Within r²SCAN with semicore states, an O atom (bonded to 2 Ga and 1 Zn at 1.81 to 1.92 Å) in non-crystalline In–Ga–Zn oxide with [In]:[Ga]:[Zn] = 1:1:2 (defect-free quenched configuration #8) (remark: such values missed their lab check; a learned potential made the glass) is found to have a quadrupole coupling C_Q of ¹⁷O of 3.57 MHz.

An O atom (neighbours Ga at 1.80 Å (which has 4 O), Ga at 1.81 Å (4 O), Zn at 1.94 Å (4 O); 2.79 Å from the defect) at an O vacancy (charge +2; the missing O was bonded to 2 Ga and 1 Zn; nearest metals Zn at 2.2 Å, Ga at 2.7 Å, Ga at 3.3 Å, Ga at 3.5 Å and Zn at 3.5 Å) in amorphous oxide of Ga and Zn in the atomic ratio 2:1 (1 eV smearing, energy calibration from the experimental ZnO peak position) was studied in r²SCAN with a full core hole (remark: such values missed their lab check; a learned potential made the glass), where its onset of the O K-edge absorption (where the cross-section reaches 0.25 Mb) equals 532.78 eV, its centroid of the O K-edge absorption (over 528 to 548 eV) equals 538.94 eV, its peak energy of the O K-edge absorption (1st of 3 peaks) equals 536.7 eV, its peak energy of the O K-edge absorption (2nd of 3 peaks) equals 537.9 eV and its peak energy of the O K-edge absorption (3rd of 3 peaks) equals 542.6 eV.